| crystal | space group | case | method | remark | result |
|---|---|---|---|---|---|
| calcium nickel carbide Ca₂NiC₂ | P3̄m1, No. 164 | neutral missing carbon atom (v_C), 30-atom simulation cell | rev-vdW-DF2 | - | near-Fermi-level density of states (DOS, window half-width ≈ 0.4 eV) 0.537 states/eV per atom |
| vanadium germanide V₇Ge | Pm3̄, No. 200 | - | PBEsol | - | near-Fermi-level density of states (DOS, window half-width ≈ 0.4 eV) 1.020 states/eV per atom |
| Y₆SiS₅ | C2/m, No. 12 | - | TM | - | near-Fermi-level density of states (DOS, window half-width ≈ 0.4 eV) 0.381 states/eV per atom |
| Mg2ScCu | P4mm | Zn substituting for Mg (4-fold site), 12.5% Zn | r²SCAN | - | near-Fermi-level density of states (DOS, window half-width ≈ 0.4 eV) 0.544 states/eV per atom |
| lanthanum iridium boride LaIr₄B₄ | P4₂/n, No. 86 | phosphorus-for-boron substitution (P_B), 1 out of 16 | r2SCAN+SOC | - | near-Fermi-level density of states (DOS, window half-width ≈ 0.4 eV) 0.311 states/eV per atom |
| palladium tin telluride Pd₆Sn₂Te | P6̄2m, No. 189 | neutral missing tin atom (v_Sn), 27-atom simulation cell | PBEsol | - | near-Fermi-level density of states (DOS, window half-width ≈ 0.4 eV) 0.351 states/eV per atom |
| Pd-Au-Bi compound Pd₁₂Au₃Bi | P4/mmm, No. 123 | lithium-for-palladium substitution (Li_Pd) (site 3 of 5), 1 out of 24 | LDA | - | near-Fermi-level density of states (DOS, window half-width ≈ 0.4 eV) 1.039 states/eV per atom |
| Fe-Zn-Al compound Fe₃ZnAl₄ | P4/mmm, No. 123 | neutral zinc-on-iron antisite defect (Zn_Fe) (site 2 of 3), 32-atom simulation cell | PBEsol | - | near-Fermi-level density of states (DOS, window half-width ≈ 0.4 eV) 0.613 states/eV per atom; spin polarization near the Fermi level -3.58 %; net spin magnetic moment per cell 0.968 μ_B; max. atomic spin moment m_s 0.727 μ_B |
| Ti-Pt compound TiPt₇ | C2/m, No. 12 | magnesium-for-titanium substitution (Mg_Ti), 1 out of 4 | HSE06 | - | near-Fermi-level density of states (DOS, window half-width ≈ 0.4 eV) 0.588 states/eV per atom |
| ordered Ta₀.₇₅Nb₀.₂₅W₂ | P3m1, No. 156 | - | HSE06 | - | near-Fermi-level density of states (DOS, window half-width ≈ 0.4 eV) 0.411 states/eV per atom |
| Ag-Ga-Sn compound AgGa₆Sn | P4/mmm, No. 123 | - | vdW-DF2 | - | near-Fermi-level density of states (DOS, window half-width ≈ 0.4 eV) 0.398 states/eV per atom |
| Ag-Au-In compound Ag₃AuIn₈ | P422, No. 89 | - | HSE06 | doubtful | near-Fermi-level density of states (DOS, window half-width ≈ 0.4 eV) 0.311 states/eV per atom |
| L12 TaRh₃ | - | magnesium-for-tantalum substitution (Mg_Ta), 1 out of 8 | r2SCAN+SOC | - | near-Fermi-level density of states (DOS, window half-width ≈ 0.4 eV) 0.639 states/eV per atom |
| tantalum tungsten molybdenum nitride TaW₃MoN₅ | P3m1, No. 156 | - | TM | - | near-Fermi-level density of states (DOS, window half-width ≈ 0.4 eV) 0.459 states/eV per atom |
| Fe-Pt-Pd compound Fe₅PtPd₄ | P4/mmm, No. 123 | - | PBEsol | - | near-Fermi-level density of states (DOS, window half-width ≈ 0.4 eV) 0.740 states/eV per atom; spin polarization near the Fermi level -52.28 %; max. atomic spin moment m_s 2.959 μ_B |
| Y-Zn-Ga compound YZnGa₅ | P4/mmm, No. 123 | indium-for-gallium substitution (In_Ga) (11-fold site), 1 out of 20 | optPBE-vdW | - | near-Fermi-level density of states (DOS, window half-width ≈ 0.4 eV) 0.354 states/eV per atom |
| Ti4Ru3Cu | Pmmm | Ta substituting for Ti (next to 4 Cu and 4 Ru), 1 in 16 | r²SCAN | - | near-Fermi-level density of states (DOS, window half-width ≈ 0.4 eV) 0.546 states/eV per atom |
| La-Sc-Al compound LaSc₅Al₄ | P4/mmm, No. 123 | strontium-for-lanthanum substitution (Sr_La), 1 out of 4 | PBEsol | - | near-Fermi-level density of states (DOS, window half-width ≈ 0.4 eV) 0.694 states/eV per atom |
| ordered WGe₀.₅Si₁.₅ | P2₁/m, No. 11 | neutral missing silicon atom (v_Si) (site 1 of 3), 24-atom simulation cell | PBEsol | - | near-Fermi-level density of states (DOS, window half-width ≈ 0.4 eV) 0.349 states/eV per atom |
| barium silver phosphide BaAg₆P₂ | P4/mmm, No. 123 | - | HSE06 | - | near-Fermi-level density of states (DOS, window half-width ≈ 0.4 eV) 0.186 states/eV per atom |
| MnFeBr4 | R-3m | Se substituting for Br (next to 3 Mn), 1 in 16 | rVV10 | - | near-Fermi-level density of states (DOS, window half-width ≈ 0.4 eV) 0.586 states/eV per atom; spin polarization near the Fermi level -45.70 %; net spin magnetic moment per cell 35.05 μ_B; max. atomic spin moment m_s 4.494 μ_B |
| Sc-Rh-Pd-Ga compound Sc₃Rh₂PdGa₃ | P31m, No. 157 | neutral rhodium-on-gallium antisite defect (Rh_Ga), 27-atom simulation cell | PBEsol | - | near-Fermi-level density of states (DOS, window half-width ≈ 0.4 eV) 0.631 states/eV per atom |
| Ge3Bi2S6 | Cm | Cl substituting for S (site 3 of 6), 1 in 18 | LDA | - | near-Fermi-level density of states (DOS, window half-width ≈ 0.4 eV) 0.218 states/eV per atom |
| Nb3Ru4In | R-3m | Cu substituting for Ru (next to 1 In, 7 Nb and 6 Ru), 1 in 16 | HSE06 | - | near-Fermi-level density of states (DOS, window half-width ≈ 0.4 eV) 0.355 states/eV per atom |
| chromium titanium tantalum carbide CrTi₃TaC₅ | R3m, No. 160 | hafnium-for-titanium substitution (Hf_Ti) (site 3 of 3), 1 out of 12 | r²SCAN | - | near-Fermi-level density of states (DOS, window half-width ≈ 0.4 eV) 0.283 states/eV per atom; spin polarization near the Fermi level 38.22 %; net spin magnetic moment per cell 8.963 μ_B; max. atomic spin moment m_s 2.172 μ_B |
| Rh-Ni-Cu-Al compound Rh₃Ni₃Cu₂Al₈ | P4/mmm, No. 123 | - | vdW-DF2 | - | near-Fermi-level density of states (DOS, window half-width ≈ 0.4 eV) 0.383 states/eV per atom |
| CaCu2AlS4 | I-42m | neutral Al vacancy, 32-atom cell | PBEsol | - | near-Fermi-level density of states (DOS, window half-width ≈ 0.4 eV) 0.456 states/eV per atom |
| Ti-Cu-Al compound Ti₄CuAl₃ | P3m1, No. 156 | gallium-for-aluminum substitution (Ga_Al) (next to 9 Al and 3 Cu), 1 out of 12 | PBEsol | - | near-Fermi-level density of states (DOS, window half-width ≈ 0.4 eV) 0.882 states/eV per atom |
| L12 Fe₃Ge | - | scandium-for-iron substitution (Sc_Fe), 1 out of 24 | HSE06 | - | near-Fermi-level density of states (DOS, window half-width ≈ 0.4 eV) 0.321 states/eV per atom; spin polarization near the Fermi level -37.67 %; net spin magnetic moment per cell 65.31 μ_B; max. atomic spin moment m_s 3.119 μ_B |
| Co2Si | Pnma | Cu substituting for Si, 1 in 8 | PBEsol | - | near-Fermi-level density of states (DOS, window half-width ≈ 0.4 eV) 1.102 states/eV per atom; spin polarization near the Fermi level -15.54 %; net spin magnetic moment per cell 6.767 μ_B; max. atomic spin moment m_s 0.680 μ_B |
| Zr-Ti-Ga compound Zr₂TiGa₂ | C2/m, No. 12 | - | optB88-vdW | - | near-Fermi-level density of states (DOS, window half-width ≈ 0.4 eV) 0.945 states/eV per atom |
| HfRh6Sn | P4/mmm | - | r²SCAN | - | near-Fermi-level density of states (DOS, window half-width ≈ 0.4 eV) 0.845 states/eV per atom |